| Crystal | Theory | Result |
|---|---|---|
| the gas-phase protolysis NbF3I2 + HI → NbF2I3 + HF | ωB97X-D3(BJ) | Nb–F bond distance (reacting bond, first reactant) 1.87 Å; first-reactant Mayer bond order for the Nb–F bond that undergoes reaction 0.97; Hirshfeld charge q_Nb in reactant 1 0.82 e; H–I bond length (reacting bond, second reactant) 1.61 Å; Mayer bond index for the H-I bond that reacts in the second reactant 0.99 |
| ligand-exchange pathway from NbF5 + Ga(CH3)3 to Nb(CH3)F4 + Ga(CH3)2F in the gas phase | ωB97X-D3(BJ) | Nb–F bond distance (reacting bond, first reactant) 1.87 Å; first-reactant Mayer bond order for the Nb–F bond that undergoes reaction 0.93; Hirshfeld charge q_Nb in reactant 1 1.16 e; Ga–C bond length (reacting bond, second reactant) 1.97 Å; Mayer bond index for the Ga-C bond that reacts in the second reactant 1.03; Ga Hirshfeld charge (reactant 2) 0.52 e |